orthorhombic sodium hydroxide was studied in r²SCAN, where its E_f equals -1.43 eV per atom. Experimentally, NaOH (Cmcm) has a formation enthalpy of -425.61 kJ/mol (298.15 K).

Within r²SCAN, TaTe4 (tantalum tetratelluride) in P4/ncc, no. 130 is found to have a shear modulus G of 25 GPa and a modulus of elasticity of 61 GPa.

Ga6Ni6Mg in P6/mmm, no. 191 was studied in r²SCAN (remark: the magnetic order is undecided), where its maximum atomic magnetic moment μ_max equals 0.13 μ_B, its spontaneous magnetization equals 0.05 T, its abs(P(EF)) equals 22 % and its magnetic energy difference ΔE = E_other − EFM (lowest-energy other order) equals 1 meV per magnetic atom.

MgZn2As2 in P-3m1 was studied in r²SCAN, where its volume per atom equals 19.0 Å3/atom.

Within r²SCAN, Al3Co4Si in P4/mmm, no. 123 is found to have a K0 of 201 GPa.

NbSr2O4Cl in Pbcm, no. 57 was studied in DD-r²SCANH with spin-orbit coupling, where its calculated electronic band gap equals 7.37 eV.

Within r²SCAN, against HSE06's band edges, interstitial Be in In4GeS4 in Pa-3 is found to have a donor level below the CBM of 0.32 eV and an energy separation between the deepest defect level and the nearest band edge of 0.32 eV.

PdCoSi in Pnma, no. 62 was studied in r²SCAN, where its magnetization M equals 0.23 μB per atom.

Within r²SCAN, the Co4NaO8(0001) surface in R-3m, no. 166 is found to have an E_surf of 0.31 J/m².

Within r²SCAN+D4, Zr3LiTe6 in P-3m1, no. 164 is found to have a K0 of 30 GPa.

Ba3Ta6Si4O26 in P-62m was studied in r²SCAN, where its energy gain upon hole self-trapping equals 1.022 eV and its depth of the in-gap state of the self-trapped hole equals 2.49 eV.

Mg5CdO6 in C2/m was studied in r²SCAN+rVV10, where its density equals 4.60 g cm⁻³, its energy relative to the most stable decomposition products equals 56 meV atom⁻¹ and its atomization energy per atom equals 4.98 eV per atom.

Within r²SCAN, Rb2V3O8 in P4bm is found to have an E_f of -2.59 eV per atom.

Within r²SCAN, Ca2Mg2Zn15 in R-3m is found to have a K0 of 72 GPa.

CaTeO3 (calcium tellurite) in P2_1, no. 4 was studied in HSE06, where its E_f equals -1.97 eV per atom. When CaTeO3 (phase not stated) is measured, the formation enthalpy is -2.328 eV/atom.

Within an optimally tuned hybrid (PBE-based, with a spin-orbit correction), Cu2ZnSiSe4 (copper zinc silicon selenide) in Pmn2_1, no. 31 is found to have a calculated difference between the minimum direct gap and the fundamental gap with the optimally tuned hybrid functional of 0.00 eV.

The (11-20) surface of KUBr6 in R-3 was studied in the study of adsorption in HSE06+D4 (starting from r²SCAN+rVV10's structures), where its E_ads of CO (HSE06+D4) equals -0.30 eV.

Ba3CdO in I4/mcm was studied in r²SCAN+rVV10, where its magnetization M equals 0.00 μB per atom.

Within r²SCAN+rVV10, beta-MgCl2 in P-3m1 is found to have a shear modulus G of 14 GPa and a modulus of elasticity of 35 GPa.

Within r²SCAN+U, orthorhombic CoLa2O4 is found to have a shear modulus G of 62 GPa and a modulus of elasticity of 162 GPa.

The (001) surface of Mg3Pd3Zn2 in Immm was studied in r²SCAN, where its E_surf equals 1.22 J/m².

Within HSE06+D3, La3In5O12 in Ia-3d is found to have an E_f of -2.40 eV per atom.

Ag2Ga2TeSe3 in C2 was studied in r²SCAN, where its calculated direct gap Eg^dir equals 0.78 eV.

Within HSE06, Nd2TeS2 in Pnma, no. 62 (remark: 4f levels left out) is found to have a calculated electronic band gap of 0.70 eV.